First-principles data

| Formula | Symmetry | Method | Lowest optical phonon at the zone centre (negative if imaginary) [cm⁻¹] | Resistivity from phonons at 300 K (in the basal plane) [μΩ cm] | Resistivity from phonons at 300 K (along c) [μΩ cm] | Electron-phonon coupling constant λ | Electrons' mean free path at 300 K [nm] |
|---|---|---|---|---|---|---|---|
| Ag₂YSr | P4/mmm | DFT-PBEsol | 69.65 | 18.63 | 24.11 | 0.385 | 6.407 |